DFT results

With rVV10, we obtain for Sn3MgO4 [#38] a calculated band gap of 0.99 eV.
Calculations on MgTi5 [P-6m2] with HSEsol yield a calculated band gap of 0.00 eV.
Calculations on ordered Ge0.6Si0.4 [#166] with HSEsol+SOC yield a calculated band gap of 0.87 eV. In experiments on Ge0.6Si0.4 (alloy, amorphous), the optical gap is 1.41 eV (film, hydrogenated alloy).
Calculations on Zn2Pd [#164] with HSE06 yield a calculated band gap of 0.00 eV.
With PBEsol, we obtain for Hf3Se [Cmcm] (on the lattice of Ti3Se) a calculated band gap of 0.00 eV.
With RS-DDH, we obtain for Sr2LaNbO6 [I4/m] a calculated band gap of 5.22 eV.
Calculations on Hf3RuCN3 [Pm-3m] with WC yield a calculated band gap of 0.00 eV.
Calculations on SrGe2BrCl5 [Cm] with HSE06 (remark: doubtful: the cells may differ in a second way, such as a distortion that only some of them made, so their differences needn't come from the stated change) yield a calculated band gap of 3.64 eV.
With DSH, we obtain for Sc7GaN8 [Cmmm] a calculated band gap of 1.54 eV.
Calculations on SnPb2Se2Te [#71] with WC yield a calculated band gap of 0.00 eV.
With vdW-DF-C09, we obtain for InPd7 [#225] a calculated band gap of 0.00 eV.
Calculations on CuAg7 [#225] with HSE06 yield a calculated band gap of 0.00 eV.
Calculations on Nb4Hf [#69] with HSE06 yield a calculated band gap of 0.00 eV.
With vdW-DF-cx, we obtain for ZnNiPtTi [#119] (-1.5% uniaxial deformation along [100]) a calculated band gap of 0.00 eV.
With r2SCAN, we obtain for Li9NSe3 [Pm-3m] a calculated band gap of 2.74 eV.
With r2SCAN, we obtain for ordered In0.25Ga0.25Al0.5N [#111] a calculated band gap of 2.38 eV.